Calculated properties

With DFT (r2SCAN), we obtain for AgCuHgGeSe₄ (space group Ama2) ([100] axis strained uniaxially by -2.4%) a unit cell dimension a of 8.437 angstrom, a unit-cell edge length b of 8.263 angstrom, a c-axis lattice parameter of 11.52 angstrom, a ρ of 6.290 g/cm^3, a mean nearest-neighbour distance of 2.441 angstrom and a shortest Hg nearest-neighbour distance of 2.567 angstrom.